## (10-13) symmetric tilt boundary of hcp ruthenium with tilt axis [1-210], pulled along its normal at 0 K with the lateral lattice held, 44-site bicrystal 2.7 Å across at its narrowest with boundaries 13 Å apart, 450 eV cutoff, strain counted from the clean bicrystal's length
r2SCAN results
distance between the Ru-Ru neighbours that the load stretches most (at 0% strain): 2.69 Å
radius of the largest void, to the nearest nucleus (at 0% strain): 2.0 Å